Within HSE06, PtIrCe (Imma, orthorhombic) is found to have a formation energy of -0.99 eV/atom.